Calculated properties

Within hybrid DFT (HSE06), the (010) surface of Sr2HfBiO6 [P21/c] (6.0 Å film) (remark: doubtful: it includes the strain energy of another functional's geometry) is found to have a γ_surf of 0.93 J/m2.
Sc2TaBC [C2, no. 5] was studied in rev-vdW-DF2 (remark: doubtful: it includes the strain energy of another functional's geometry), where its alloy formation enthalpy from the C2/c parent compounds Sc2TaC2 and Sc2TaB2 equals -4.888 meV per atom.
A sheet of Mg2Ga2S5 [P-3m1] (2 layers) was studied in rVV10, where its electron affinity equals 4.60 eV.
Within PET-OMat-S+D3(BJ) (machine-learned potential), a Te_Se center (site 1 of 2) in Cu3PS2Se2 [Pmn2_1, no. 31] (1/8 substitution) is found to have a substitution energy E_sub of 0.58 eV.
Nb3W3Mo [Cm, no. 8] was studied in DFT (r2SCAN), where its near-Fermi-level density of states (DOS, window half-width ≈ 0.4 eV) equals 0.599 states/eV per atom.
Sn substituting for In in InGa3BP5 [R3m] (1 in 7) was studied in hybrid DFT (HSE06) (remark: doubtful), where its calculated widest band gap in the vicinity of the Fermi level equals 1.157 eV.
Au substituting for Mg in MgSn2 [P-62m] (1 in 12) was studied in HSE03, where its near-Fermi-level density of states (DOS, window half-width ≈ 0.4 eV) equals 0.451 states/eV per atom.
A Hf_Y center in YPtSi [Pnma, no. 62] (1/8 substitution) was studied in DFT (r2SCAN), where its lattice parameter a equals 6.969 Å, its cell length b equals 4.261 Å, its unit-cell parameter c equals 7.408 Å, its mean dopant-site bond length (CN = 16) equals 3.165 Å and its atomic volume change ΔΩ/Ω_0 equals -1.546 %.
Within hybrid DFT (HSE06), the (010) surface of Ga2NP [Cm, no. 8] (t_film = 7.0 Å) is found to have an electron affinity of 3.83 eV.
MnNiF6 [R-3] was studied in r2SCAN+rVV10, where its electron band mass equals 4.24 m₀.
The (10-11) surface of Mg3Ni2In2 [R-3m] (11.5 Å film) was studied in DFT (LDA), where its near-Fermi-level density of states (DOS, window half-width ≈ 0.2 eV) equals 0.479 states/eV per atom.
Within DFT (LDA), N substituting for S (next to 3 Ge) in SnGe6S3Te4 [Cm] (1 in 6) is found to have a substitution energy E_sub of 1.31 eV.
A Na_Ca center in ordered Sr0.8Ca0.2O [I4/m, no. 87] (1/4 substitution) was studied in r2SCAN+D3(BJ)-ATM (remark: doubtful: the moment doesn't fit the electron count, so bands are partly filled on this k-mesh), where its cell spin magnetic moment equals 0.865 Bohr magnetons and its largest on-site spin moment equals 0.075 Bohr magnetons.
Within DFT (r2SCAN), NaCu4S4 [P-3m1, no. 164] is found to have a formation energy per atom of -0.50 eV atom⁻¹.
Within DFT (r2SCAN), the (0001) surface of Rh7Pt2 [P-31m] (13.2 Å film) is found to have a work function Φ of 5.21 eV.
Within DFT (PBEsol), Zn substituting for Mg in Mg2TaPd9 [P4/mmm] (1 in 8) is found to have a substitution energy E_sub of 0.59 eV.